{"formula": "Y₄Ir₃Pd", "sg": "P4/mmm", "xc": "LDA", "calculated band gap Eg [eV]": 0.00}
{"formula": "TaVB₄", "sg": "P6/mmm", "xc": "HSE06", "calculated band gap Eg [eV]": 0.00}
{"formula": "LaScSe₂", "sg": "R-3m", "case": "with the lattice vectors of YScSe₂", "xc": "MS-B86bl", "calculated band gap Eg [eV]": 0.00}
{"formula": "bismuth telluride (Bi₂Te₃)", "sg": "C2/m", "experiment": "Bi2Te3 (trigonal, R-3m): band gap 0.13 eV", "xc": "LDA", "remark": "doubtful: the gap is so narrow that the bands may be crossed or inverted", "calculated band gap Eg [eV]": 0.14}
{"formula": "TiPt4", "sg": "I4/m", "xc": "HSE06", "calculated band gap Eg [eV]": 0.00}
{"formula": "Nb₃RuMo₄", "sg": "P4/mmm", "xc": "HISS", "calculated band gap Eg [eV]": 0.00}
{"formula": "InB₂AlSb₄", "sg": "R3m", "xc": "GAM", "calculated band gap Eg [eV]": 0.00}
{"formula": "Ta6CN2", "sg": "P-31m", "xc": "HSE06", "calculated band gap Eg [eV]": 0.00}